Calculated properties

crystal  symmetry  method  remark  ΔH_mix relative to Mg3PdAl3Ge2 (P-62m) and Mg3PdAl3Sn2 (P-62m) [meV/atom]
Mg3PdAl3SnGe  P-6  TPSS  doubtful: it includes the strain energy of another functional's geometry  7.142